{"compound": "calcium palladium phosphide (CaPd2P2)", "space_group": "I4/mmm", "system": "+1% (001) biaxial strain", "method": "PET-OMat-S (machine-learned potential)", "E(ε) − E(0) [meV per atom]": 1.373, "average in-plane stress (tensile positive) [GPa]": 1.285}
{"compound": "iron cobalt nickel boride (Fe5CoNi2B8)", "space_group": "Pm", "system": "+1% uniaxial deformation along [100]", "method": "MACE-MPA-0 (machine-learned potential)", "E(ε) − E(0) [meV per atom]": 0.469, "uniaxial stress σ (positive in tension) [GPa]": 1.905}
{"compound": "TiMoS2Se2", "space_group": "P3m1", "system": "-0.5% uniaxial strain along [1-100]", "method": "PBE+D3(BJ)", "E(ε) − E(0) [meV per atom]": 0.246, "uniaxial stress σ (positive in tension) [GPa]": -0.731}
{"compound": "HfSnS2Se2", "system": "sheet, +1.5% uniaxial strain in its plane, at right angles to a shortest lattice vector", "method": "DFT (PBE)", "E(ε) − E(0) [meV per atom]": 1.263, "2D uniaxial stress σ (positive in tension) [N/m]": 0.698}
{"compound": "γ-TeO2", "system": "+2% (100) biaxial strain", "method": "SevenNet-l3i5 (machine-learned potential)", "E(ε) − E(0) [meV per atom]": 1.822, "average in-plane stress (tensile positive) [GPa]": 0.806}
{"compound": "magnesium cadmium zinc selenide (MgCd2ZnSe4)", "space_group": "Amm2", "system": "-1.2% uniaxial deformation along [100]", "method": "PET-OMAD-S+D3(BJ) (machine-learned potential)", "E(ε) − E(0) [meV per atom]": 0.532, "uniaxial stress σ (positive in tension) [GPa]": -0.567}
{"compound": "ScInN2", "space_group": "R-3m", "system": "+2% biaxial strain in the (10-10) plane, other dimensions held", "method": "DFT (PBE)", "E(ε) − E(0) [meV per atom]": 12.29, "average in-plane stress (tensile positive) [GPa]": 7.880}
{"compound": "VSn2 intermetallic", "space_group": "Fddd", "system": "+1.6% uniaxial deformation along [010]", "method": "PET-OMAD-S (machine-learned potential)", "E(ε) − E(0) [meV per atom]": 2.003, "uniaxial stress σ (positive in tension) [GPa]": 2.045}